DFT results

At the DD-PBE0 on HSE06 geometries level, Hf on La's site next to Hf on La's site in hexagonal La2O3 in P-3m1 (charge +1, spin 1/2, about C1 symmetry, nucleus: La with 7 O at 2.40 to 2.85 Å, 5.08 Å from the atom with the most spin) (remark: this charge is never the stable one; the isotropic part lacks core polarization) shows a ¹³⁹La isotropic hyperfine coupling constant of -11.9 MHz and an anisotropic ¹³⁹La hyperfine coupling constant b (A∥ = a + 2b) of 3.15 MHz.